amorphous InGaZnO4, O atom (bonded to 3 Ga; 2.78 Å from the defect) at interstitial H (charge -1; as a hydroxyl; nearest metals Ga at 2.4 Å, Ga at 2.4 Å, Zn at 2.6 Å, Zn at 3.1 Å and Zn at 3.1 Å) | r²SCAN (remark: not checked against measurements; a learned potential made the glass; metals trap two of the electrons, and in HSE06 such forms are almost never as stable as charge +1; includes a lasting rearrangement of the glass; without the cell's charged background, about 0.2 eV higher per unit of positive charge; with the core hole its sign may differ) | initial-state contribution to the O 1s binding energy shift from the average over O atoms in the defect-free film: 0.52 eV | initial-state contribution to the O 1s binding energy shift, referenced to the same atom with no defect present: 0.06 eV
hydroxylated (101) surface of α-cristobalite SiO2, 4.9 OH nm⁻², all single silanols, reaction O-Sn(NMe2)3* + OH → O-Sn(NMe2)2(NMeCH2)* + H2O (hydrogen abstraction by a radical; following O-H* + Sn(NMe2)4 → O-Sn(NMe2)3* + HNMe2; the grafted Sn is bonded to one O of the surface), A = 1.63 nm² per surface cell | r2SCAN+rVV10 | net Bader charge of the reacting C atom at the saddle point: 0.28 e | net Bader charge of the reacting H atom at the saddle point: 0.40 e | net Bader charge of the reacting O atom at the saddle point: -1.16 e